Computed values

r²SCAN run on ScInN2 (space group R-3m, no. 166), at p = 10 GPa finished: lowest q = 0 optical phonon frequency ν_opt (minus sign if imaginary) = 157.1 cm^-1, orientation-averaged phonon thermal conductivity at 300 K = 22.13 W/m-K, κ_lat ⊥ c at 300 K = 23.12 W/m-K, κL,c(300 K) = 20.14 W/m-K, isotopically pure lattice thermal conductivity κ_pure at 300 K, averaged over x, y and z = 22.16 W/m-K
PET-MAD-S 1.6 (machine-learned potential) run on Ge8SSe3Te4 (space group R-3m, no. 166) finished: lowest q = 0 optical phonon frequency ν_opt (minus sign if imaginary) = -140.2 cm^-1
PET-OMat-S (machine-learned potential) run on D019 WCo3 (space group P6_3/mmc, no. 194), ε_biax = -2% in the (0001) plane finished: lowest q = 0 optical phonon frequency ν_opt (minus sign if imaginary) = 110.1 cm^-1
GGA-PBEsol run on Pb2SeTe (space group P4/nmm, no. 129), ε_biax = +1.6% in the (001) plane finished: lowest q = 0 optical phonon frequency ν_opt (minus sign if imaginary) = -43.29 cm^-1
PBEsol+D3 run on CaAsH (space group P2_1/m, no. 11) finished: lowest q = 0 optical phonon frequency ν_opt (minus sign if imaginary) = 74.14 cm^-1
PET-OMAD-S (machine-learned potential) run on MgCuZn2 (space group P4/mmm, no. 123) finished: lowest q = 0 optical phonon frequency ν_opt (minus sign if imaginary) = 130.1 cm^-1
PET-OMat-S (machine-learned potential) run on RhPt2Sn (space group P4/mmm, no. 123), [110] axis strained by +2.4%, remaining dimensions unchanged finished: lowest q = 0 optical phonon frequency ν_opt (minus sign if imaginary) = 81.69 cm^-1
PET-OMAD-S (machine-learned potential) run on WV3C4 (space group Amm2, no. 38), keeping the WSi3C4 lattice finished: lowest q = 0 optical phonon frequency ν_opt (minus sign if imaginary) = 77.92 cm^-1
HSE run on cadmium diarsenide (space group I4_122, no. 98), ε_[110] = -0.75%, uniaxial finished: lowest q = 0 optical phonon frequency ν_opt (minus sign if imaginary) = 52.96 cm^-1
PET-OMat-S (machine-learned potential) run on Sc2InAl2N5 (space group C2/m, no. 12) finished: lowest q = 0 optical phonon frequency ν_opt (minus sign if imaginary) = 139.7 cm^-1
r²SCAN run on ScPt5Al2 (space group I4/mmm) finished: lowest q = 0 optical phonon frequency ν_opt (minus sign if imaginary) = 75.67 cm^-1
rVV10 run on graphite (C) (space group P63/mmc), -1% uniaxial strain along [1-100] finished: lowest q = 0 optical phonon frequency ν_opt (minus sign if imaginary) = 54.39 cm^-1
r²SCAN run on AuPbSb (space group F-43m, no. 216) finished: lowest q = 0 optical phonon frequency ν_opt (minus sign if imaginary) = 66.34 cm^-1
r²SCAN run on FrScSe2 (space group R-3m, no. 166) finished: lowest q = 0 optical phonon frequency ν_opt (minus sign if imaginary) = 51.03 cm^-1, direction-averaged optical dielectric constant = 6.065, orientationally averaged refractive index in the long-wavelength limit = 2.463, extraordinary minus ordinary refractive index = -0.218
MACE-MPA-0 (machine-learned potential) run on AgCuHgSnS4 (space group I-4, no. 82), (100) biaxial strain, ε∥ = +1.5%, ε⊥ = 0 finished: lowest q = 0 optical phonon frequency ν_opt (minus sign if imaginary) = 37.25 cm^-1
GGA-PBEsol run on MgCu2SiS4 (space group I-42m, no. 121), ε_biax = +2.25% in the (001) plane finished: lowest q = 0 optical phonon frequency ν_opt (minus sign if imaginary) = 82.49 cm^-1, direction-averaged optical dielectric constant = 6.978, orientationally averaged refractive index in the long-wavelength limit = 2.642, extraordinary minus ordinary refractive index = 0.035
GGA-PBEsol run on LuCuOS (space group P4/nmm, no. 129), at p = 5 GPa finished: lowest q = 0 optical phonon frequency ν_opt (minus sign if imaginary) = 60.92 cm^-1, direction-averaged optical dielectric constant = 7.763, orientationally averaged refractive index in the long-wavelength limit = 2.786
GGA-PBEsol run on rock-salt TiC (space group Fm-3m), +2% uniaxial strain along [111], other dimensions held finished: lowest q = 0 optical phonon frequency ν_opt (minus sign if imaginary) = 514.9 cm^-1
r²SCAN run on CaWO4 (space group I41/a), -2% uniaxial strain along [001] finished: lowest q = 0 optical phonon frequency ν_opt (minus sign if imaginary) = 89.06 cm^-1, direction-averaged optical dielectric constant = 3.641, orientationally averaged refractive index in the long-wavelength limit = 1.908, extraordinary minus ordinary refractive index = 0.008; vs observed: unstrained CaWO4 (scheelite, I41/a): electronic permittivity = 3.75 (along c), refractive index = 1.918 (at 589 nm), size of the birefringence = 0.017 (at 589 nm)
HSE run on W2RuNi (space group Pmm2), +2% uniaxial strain along [001] finished: lowest q = 0 optical phonon frequency ν_opt (minus sign if imaginary) = 49.35 cm^-1
HSE run on Cu4As (space group I4/m, no. 87) finished: lowest q = 0 optical phonon frequency ν_opt (minus sign if imaginary) = 105.8 cm^-1
GGA-PBEsol run on 2H-BaNiO3 (space group P63/mmc), -0.75% biaxial strain in the (10-10) plane finished: lowest q = 0 optical phonon frequency ν_opt (minus sign if imaginary) = 12.26 cm^-1
r²SCAN run on LaRh2Zn3 (space group P6/mmm, no. 191) finished: lowest q = 0 optical phonon frequency ν_opt (minus sign if imaginary) = 85.60 cm^-1
rVV10 run on GaAlS2Se (space group Cm, no. 8), ε_biax = +1% in the (100) plane finished: lowest q = 0 optical phonon frequency ν_opt (minus sign if imaginary) = 87.94 cm^-1